Task: estimate the GW (G0W0@LDA) result for orthorhombic BTO.
Answer: calculated minimum vertical band gap 4.167 eV
As measured, BaTiO3 (P4mm) has a smallest direct gap of 3.05 eV (298 K, optical absorption).